Computed values

aqueous scission of the aluminum–nitrogen bond in Al(NH2)2(NH3)-NHAl(NH2)2(NH3) (a molecular model for AlN) by HF in the presence of H3O⁺, 3 more waters included explicitly, 1 mol dm⁻³ etchant with its components already associated, metal first takes up the new ligand
functional: LC-ωPBE-D3(BJ)/SMD//B3LYP-D4
remark: this method missed its lab check; the metal has fewer neighbors than in many solids, so may react far more easily than its film; the metal may hold too few waters; ωB97M-V's barriers on metals are below measured ones; forms with a further bridge, which can be much lower, were left out
Gibbs free energy barrier at 25 °C (largest rise from the reactants or any preceding minimum): 78.6 kJ mol⁻¹
log10 of the reaction rate per bond in 1/s from the Eyring equation at 25 °C with the preassociated etchant complex at 1 M: -1.0

SiGe model cluster SiH2(GeH3)-GeH3 at the first transition state of its silicon–germanium bond cleavage by HF in aqueous medium, 2 further explicit waters, etchant at 1 mol/L, associative path; at this point: Si-F forms and 2 H transfers
functional: B3LYP-D4/C-PCM
Si–Ge distance to the leaving group: 2.593 angstrom
magnitude of the imaginary frequency ν‡: 79 cm-1
length of the partially formed Si-F bond: 1.775 angstrom
angle of the bond being formed to the leaving-group bond: 171 degrees

pristine (111) facet of Rh, ordered monolayer of the amine C10H6F17N (R-NH2 → RNH2*, R = 1H,1H,2H,2H-perfluorodecyl), grafting density 3.22 molecules/nm², 2 per simulation cell
functional: rev-vdW-DF2
no. of gauche bonds in tails: 0 per cell
average number of bonds to the surface: 1 per molecule
average N(molecule)–Rh(surface) bond distance: 2.15 angstrom

(100) face of β-ZrF4, ligand transfer F* + BCl3 → Cl* + BFCl2, which hands Cl to a top Zr atom (originally bonded to 6 F; already with 2 Cl in place of as many F), 1.54 nm² surface cell
functional: RPBE//r2SCAN+rVV10
remark: r2SCAN+rVV10 missed its lab check on barriers
reverse reaction barrier with the products still adsorbed: 0.05 eV

interstitial In in amorphous Zr2Al2O7, averaged over the lowest-energy site in each cell
functional: r²SCAN
remark: not checked against measurements; a learned potential made the glass; charge or spin leaves the guest in some cells
(+/0) defect level above the top of the valence band: 3.59 eV

amorphous InGaO_x (In/Ga = 2/1), O atom (bonded to 2 In and 1 Ga; 3.51 Å from the defect) at an O vacancy (charge +2; the missing O was bonded to 3 In; nearest metals In at 1.8 Å, In at 2.1 Å, In at 2.5 Å, In at 3.3 Å and Ga at 3.3 Å)
functional: r²SCAN
remark: not checked against measurements; a learned potential made the glass; includes a lasting rearrangement of the glass; without the cell's charged background, about 0.2 eV higher per unit of positive charge; with the core hole its sign may differ
initial-state O 1s core-level shift (CLS) from the mean O binding energy in the defect-free film: -0.69 eV
O 1s binding energy shift without final-state effects, relative to the same atom in the absence of the defect: -0.01 eV

GaN(10-10) surface with one NH2 on every surface Ga atom and one H on every surface N atom, etch step *Ga + *NH2 + HF(g) + NH3(g) → *Ga-F + NH3(g) + NH3(g) (HF turning NH2 into NH3, with NH3 as the proton's relay), 0.99 nm² surface cell
functional: rev-vdW-DF2//r2SCAN+rVV10
remark: not checked against measurements; a barrierless path may exist; a higher saddle may lie on the way; the saddle covers only a later part of the step; the saddle covers only part of the step
ΔE‡_rev (from an intermediate): 0.13 eV

hafnium(III) nitride (space group No. 225), vacancy-mediated migration of gallium, occupying the N lattice site, associated with a missing N atom
functional: r²SCAN
QTAIM charge of Ga in the ground-state configuration: -1.74 e
magnetic moment of the gallium atom in the minimum-energy configuration: 0 μB
defect-induced volume change upon relaxation, lowest-energy state: 13.7 Å³
d_min(Ga-Hf) in the lowest-energy configuration: 2.42 angstrom

m-hafnium dioxide, Ba(Hf)–S(O) pair, charge -1, spin 1/2, on the O site with 3 Hf at a mean 2.08 Å, about C1 symmetry, nucleus: Ba with 6 O at 2.36 to 2.61 Å and 1 S at 2.97 Å, part of the defect, 2.97 Å from the atom with the most spin
functional: r2SCAN on HSE06 geometries
remark: this charge is never the stable one
CQ(¹³⁷Ba): 106 MHz
local spin population from Voronoi analysis: 0.025 electrons

AlN(0001) surface with three F atoms per four surface Al atoms, Al atom (bonded to 3 Cl, and to 2 F of the surface) of intact adsorbed AlCl3, coverage = 1.00/nm2
functional: PBEsol ΔSCF on r2SCAN+rVV10 geometries
remark: its lab check passed, but had no case like this; the slab has an unscreened polarization field; partly dissociated, with a bond stretched by over 18%; the slab's own field lowers the top's lines by roughly 0.55 eV against the substrate's; its calibration, in a metal, may not carry over; at best metastable, as a reacted form is lower; a bond of the surface opens
Al 2p3/2 core ionization energy (relative to the vacuum level of the surface with no adsorbate, calibrated using one experimental peak): 82.14 eV

MoO2Cl2 on the (2×2) reconstruction of GaAs(100) with mixed As-S dimers on top, molecularly adsorbed at 0.78 per nm²
functional: RPBE-D3//r2SCAN+rVV10
remark: not checked against measurements
binding energy to the surface (negative if bound): -0.68 eV

cubic yttrium(III) oxide (space group No. 206), Ge(Y)–N(O) pair, charge -1, spin 1/2, on the Y site with 6 O at a mean 2.28 Å, about C1 symmetry, nucleus: O with 3 Y at 2.15 to 2.21 Å, 2.84 Å from the atom with the most spin
functional: HSE06
remark: this charge is never the stable one
Np↑ − Np↓ in the atom's PAW sphere: 0.010 electrons

monoclinic (P21/c) ZrO2 with Al on 6.25% of the cation sites and H on 3.12% of the anion sites, stress-free, one quasi-random Zr30Al2O62H2 cell
functional: r2SCAN+rVV10
mass density ρ: 5.658 g cm⁻³
effective phonon frequency of the polar modes: 359 cm-1

one Y atom on substrate-free monolayer 1H-MoTe2 with one vacant Mo site
functional: HSE06+rVV10 on r2SCAN+rVV10 geometries
remark: not checked against measurements; a trap on the path costs more to leave; leaving the opening costs more
permeation barrier across the sheet, referenced to the landing site: 0.28 eV

amorphous In-Ga oxide (In:Ga = 1:1), In atom (bonded to 5 O at 2.03 to 2.32 Å) (the lower in coupling of 2 such), defect-free, quenched sample 7
functional: r2SCAN with semicore states
remark: such values missed their lab check, which had only other elements; a learned potential made the glass
indium-115 quadrupolar coupling C_Q: -152 MHz

reaction Ir(EtCp)(chd)* → Ir(chd)* + (EtCp)* on Ir(111) precovered with 5.0 O per nm², 1.61 nm² cell, chd: 1,3-cyclohexadiene
functional: harmonic transition-state theory on optB88-vdW//rev-vdW-DF2
remark: the same calculation in rev-vdW-DF2 missed its lab check on clean surfaces' barriers; any barrier to entering the layer is left out; DFT didn't follow the whole path; may be too fast, as any rise to the separated fragments isn't counted
common logarithm of the reaction probability per surface collision from the gas phase at 300 °C, layer blocking not included: -1.1